C16H14N2OS2 (#5) by r2SCAN+rVV10 => nearest neighbours (C–H) 1.08 Å, nearest neighbours (C–N) 1.16 Å, nearest neighbours (C–O) 1.22 Å, nearest neighbours (C–C) 1.38 Å, nearest neighbours (C–S) 1.73 Å
Sr-Mg-Ir compound SrMg4Ir2 (#136) by DFT-r2SCAN => nearest neighbours (Mg–Ir) 2.69 Å, nearest neighbours (Sr–Ir) 3.16 Å
RbZnSnCl5 (rubidium zinc tin chloride) (#15) by r2SCAN+rVV10 => nearest neighbours (Zn–Cl) 2.26 Å, nearest neighbours (Sn–Cl) 2.70 Å, nearest neighbours (Rb–Cl) 3.15 Å
ZnMnF4 (zinc manganese fluoride) (#30) by r2SCAN+U => nearest neighbours (Zn–F) 2.01 Å, nearest neighbours (Mn–F) 2.07 Å
Rb3Sc3NpS8 (rubidium scandium neptunium sulfide) (#166) by r2SCAN+rVV10 => nearest neighbours (Sc–S) 2.61 Å, nearest neighbours (Np–S) 2.69 Å, nearest neighbours (Rb–S) 3.29 Å
Sr2PtGe2 (strontium platinum germanide) (#12) by DFT-r2SCAN => nearest neighbours (Ge–Ge) 2.47 Å, nearest neighbours (Pt–Ge) 2.51 Å, nearest neighbours (Sr–Ge) 3.16 Å
Ag5SiTe6 (#12) by r2SCAN+rVV10 => nearest neighbours (Si–Te) 2.75 Å, nearest neighbours (Ag–Te) 2.77 Å
CsTaAs2O8 (#12) by DFT-r2SCAN => nearest neighbours (As–O) 1.63 Å, nearest neighbours (Ta–O) 1.95 Å, nearest neighbours (Cs–O) 3.14 Å